First-principles data

RPBE gives Hf diffusion along the Σ5 (210)[001] symmetric tilt grain boundary in fcc Cu (remark: the same calculation in r2SCAN missed its lab check) an activation energy for migration of the Hf–vacancy pair on Cu sites along [001] of 1.43 eV, an activation energy for migration of the Hf–vacancy pair on Cu sites along [1-20] of 1.78 eV, a Hf interstitial/interstitialcy migration energy, [001] direction of 1.44 eV and a Hf interstitial/interstitialcy migration energy, [1-20] direction of 1.44 eV.
r2SCAN predicts that Hf migration along the Ti-terminated Cu(111)/TiN(111) coincidence interface (4:3 surface unit cells, twist angle 30°, in-plane strain in TiN of -2.4% and -2.4%) (remark: this method missed its lab check; an idealized interface) has an activation energy for migration of the Hf–vacancy pair on Cu sites along [-101] of 0.77 eV and an activation energy for migration of the Hf–vacancy pair on Cu sites along [1-21] of 0.77 eV.